## gas-phase dissociation SiH2Et → SiH2 + C2H5
PBE0-D3(BJ)//ωB97X-D3(BJ) results
remark: not checked against measurements
bond dissociation energy at 0 K: 2.73 eV

## a single Ru adatom on bare C54-TiSi2(001), including any reaction with the surface
r2SCAN+rVV10 results
remark: this method missed its lab check; may include a change of the surface itself; it reacts with the surface, and a lower structure may well be missing; the thin slab distorts; the surface is metastable, as it has a lower form
binding energy against the free atom (positive if bound): 7.46 eV

## reduced-density amorphous InGaZnO4 (ρ = 5.24 g cm⁻³), O atom (of a hydroxyl; neighbours Ga at 1.88 Å (which has 4 O), Zn at 1.93 Å (4 O); H at 1.005 Å; 1.0 Å from the defect) at interstitial H (charge +1; as a hydroxyl; nearest metals Ga at 2.5 Å, Zn at 2.5 Å, Zn at 2.9 Å, In at 3.1 Å and In at 3.4 Å)
HSE06 ΔSCF on r2SCAN geometries results
remark: a learned potential made the glass; without the cell's charged background, about 0.2 eV higher per unit of positive charge
core-level O 1s binding-energy shift (relative to its element's mean in the defect-free film): 1.32 eV

## SiO2(101) (α-cristobalite, OCH3 coverage 4.9 nm⁻²), reaction OMe* + aniline → NHPh* + MeOH, 1.63 nm² cell
r2SCAN+rVV10 results
remark: this method missed its lab check on barriers
activation barrier (from the adsorbed state): 1.95 eV
transition-state energy (relative to the separated reactants): 1.31 eV

## gas-phase ion-pair formation e⁻ + Ru(C6H6)(chd) → Ru(chd)⁻ + C6H6⁺ + e⁻, chd: 1,3-cyclohexadiene
PBE0-D3(BJ)//ωB97X-D3(BJ) results
remark: not checked against measurements
thermochemical threshold energy at 0 K: 11.68 eV

## 4H-SiC, F–C complex (F_C–C_Si), in its lowest form at each charge
HSE06 results
remark: a charge isn't stable at this strain; not checked against measurements
transition level above the valence band top at -2% biaxial strain in the (001) plane (+1/0): 1.645 eV

## electron ionization of gaseous Mo(C6H6)(CO) with neutral loss of Mo(C6H6) to leave CO⁺ and 2 free electrons
PBE0-D3(BJ)//ωB97X-D3(BJ) results
remark: not checked against measurements
thermochemical threshold energy at 0 K: 16.16 eV

## Si(110) slab with the remaining surface sites capped by H atoms, reaction SiH2CH3* + H* → SiH2* + CH4(g) (elimination from an adsorbed fragment; the group's CH3 leaves with the other site's H) at two bonded surface atoms (Ge-SiH2CH3 and Ge-H), 1.25 nm² cell
HSE06-D3(BJ)//r2SCAN+rVV10 with a ωB97M-V cluster correction results
remark: not checked against measurements
activation barrier (from the start of the path): 2.81 eV

## a shorted capacitor of tetragonal (P4mm) PbZr0.5Ti0.5O3 (001) between VO2-ended SrVO3(001) electrodes, 17 cation planes thick, ending in PbO, ordered alloy, cubic perovskite SrVO3 strained to fit the film, abrupt single-domain model
HSE06 band edges on the r2SCAN+rVV10 line-up results
remark: this method missed its lab check; sensitive to spin; a band edge is near the Fermi level in r2SCAN+rVV10, so carriers may spill into the film
electron barrier (interface that the polarization points away from): 1.57 eV
electron barrier (interface that the polarization points toward): 0.33 eV
hole barrier (interface that the polarization points away from): 1.97 eV
hole barrier (interface that the polarization points toward): 3.22 eV

## wurtzite GaN doped with 4.17% B on the cation sites, (0001) film at 0% biaxial strain, one quasi-random Ga46B2N48 cell, single domain
r2SCAN+rVV10 results
remark: not checked against measurements
elastic constant C11: 374 GPa
elastic constant C12: 138 GPa
elastic constant C13: 100 GPa
elastic constant C33: 414 GPa
elastic constant C44: 100 GPa

## polar orthorhombic (Pca21) Hf0.5Zr0.5O2 with uncompensated vacancies on 1.56% of the O sites, (111) film at 0% biaxial strain, one quasi-random Hf16Zr16O63 cell, single domain, axis 1 the long one and 3 along the polarization as counted from fluorite
r2SCAN+rVV10 results
remark: not checked against measurements
elastic constant C44: 92 GPa
elastic constant C55: 94 GPa
elastic constant C66: 134 GPa

## TiSnSb (space group #70), r2SCAN structure, axes a < b < c
r2SCAN + SOC results
mean Fermi velocity: 4.58 ×10⁵ m/s